Simulation summary

Q: What does rev-vdW-DF2 give for CH3O adsorbed on Ru(0001) precovered with 1.3 dmbd per nm² (1.59 nm² cell, dmbd: 2,3-dimethylbutadiene)?
A: The q_ads (Bader) is -0.51 e, the adsorbate-induced work function change is -0.16 eV and the highest harmonic vibrational frequency of the adsorbate is 2982 cm-1.

Q: What does r²SCAN+rVV10 give for Si2Cl6 on GaN(0001) where each top Ga atom carries either NH2 (three in four) or NH3 (one in four) (molecular adsorbate, areal density 0.95 nm⁻²) (remark: the slab has an unscreened polarization field; at best metastable, as a reacted form is lower in r2SCAN+rVV10)?
A: The adsorbate net charge from Bader analysis is -0.01 e and the change in vacuum level on adsorption is -0.06 eV.

Q: What does r²SCAN+rVV10 give for SiMe4 adsorbed on bare TiN(111), ending in Ti (coverage 1.08 per nm², intact) (remark: the slab's magnetism is unchecked; the slab's magnetism is probably much exaggerated; at best metastable, as a reacted form is lower in r2SCAN+rVV10)?
A: The adsorbate net charge from Bader analysis is -0.67 e, the work function shift upon adsorption is -0.79 eV and the adsorbate spin magnetic moment from Hirshfeld partitioning (absolute value) is 0.11 Bohr magnetons.

Q: What does rev-vdW-DF2 give for NH2NH(ad) on a Mo(321) slab preloaded with 1.8 acac ligands per nm² (1.67 nm² cell, acac: acetylacetonate) (remark: the layer has a lower arrangement that the search missed)?
A: The q_ads (Bader) is -0.55 e, the adsorbate-induced work function change is -0.22 eV and the highest harmonic vibrational frequency of the adsorbate is 3331 cm-1.

Task: estimate the rev-vdW-DF2 result for Al(CH3)3* on Al/Sc-terminated Al3Sc(111) precovered with 7.7 Br*/nm² (periodic surface cell of 1.16 square nanometres).
Answer: q_ads (Bader) -0.01 e, adsorbate-induced work function change 0.20 eV and highest harmonic vibrational frequency of the adsorbate 3001 cm-1

Task: estimate the rev-vdW-DF2 result for the F adatom on Si-precovered tetragonal WSi2(112) (Si termination plus 14.5 Si adatoms/nm²) (periodic surface cell of 1.24 square nanometres) (remark: the surface itself rearranges; the search may have missed a lower arrangement of the layer).
Answer: q_ads (Bader) -0.86 e, adsorbate-induced work function change 0.18 eV and highest harmonic vibrational frequency of the adsorbate 616 cm-1

Task: estimate the rev-vdW-DF2 result for SiH3SiH2 adsorbed on the Ru/Si-terminated (110) facet of RuSi with CsCl-type structure at an O precoverage of 12.3 per nm² (periodic surface cell of 0.97 square nanometres) (remark: the surface itself rearranges; the layer rearranges into a lower form than its reference; the search may have missed a lower arrangement of the layer; may include a further rebuilding of the surface).
Answer: q_ads (Bader) 0.17 e, adsorbate-induced work function change -0.29 eV and highest harmonic vibrational frequency of the adsorbate 2173 cm-1

Task: estimate the r²SCAN+rVV10 result for CH3COOH/NiO(100) (clean surface) (molecular adsorbate, areal density 0.73 nm⁻²) (remark: no Hubbard U; at best metastable, as a reacted form is lower in r2SCAN+rVV10).
Answer: adsorbate net charge from Bader analysis -0.04 e, change in vacuum level on adsorption -0.28 eV and adsorbate spin magnetic moment from Hirshfeld partitioning (absolute value) 0.03 Bohr magnetons

Q: What does rev-vdW-DF2 give for atomic H adsorbed on Al-terminated Al3Ti(110) precovered with 8.6 Br per nm² (1.4 nm² cell) (remark: the surface itself rearranges; the layer rearranges into a lower form than its reference; the layer has a lower arrangement that the search missed; may include a further rebuilding of the surface)?
A: The q_ads (Bader) is -0.76 e, the adsorbate-induced work function change is 0.01 eV and the highest harmonic vibrational frequency of the adsorbate is 1489 cm-1.

Q: What does rev-vdW-DF2 give for SiH3 adsorbed on Si-terminated tetragonal MoSi2(112) precovered with 9.7 CO per nm² (1.24 nm² cell) (remark: the surface itself rearranges; the layer rearranges into a lower form than its reference; an adsorbed state may be short-lived; the layer has a lower arrangement that the search missed; may include a further rebuilding of the surface)?
A: The q_ads (Bader) is 0.33 e, the adsorbate-induced work function change is -0.20 eV and the highest harmonic vibrational frequency of the adsorbate is 2223 cm-1.

Task: estimate the rev-vdW-DF2 result for [CH3][N]1[SiH2]2[N]([CH3])[C]12[CH3] adsorbed on Ni/Si-terminated NiSi(010) (axes b < a < c) (remark: a bond is so stretched that an adsorbate may be little more than its pieces; some starts fell apart, so it may be short-lived).
Answer: q_ads (Bader) -0.83 e, work function shift on adsorption at 1 adsorbate per 1.16 nm² -0.91 eV and highest harmonic vibrational frequency of the adsorbate 3017 cm-1

Q: What does rev-vdW-DF2 give for Ta(cyclo[CCHCHCHCH])(CO)4 adsorbed on N-terminated ε-TaN(10-11) (remark: an adsorbate's ring lies on the surface, and has nearly left its metal; some starts fell apart, so it may be short-lived)?
A: The q_ads (Bader) is -2.08 e, the work function shift on adsorption at 1 adsorbate per 1.96 nm² is 0.21 eV and the highest harmonic vibrational frequency of the adsorbate is 3145 cm-1.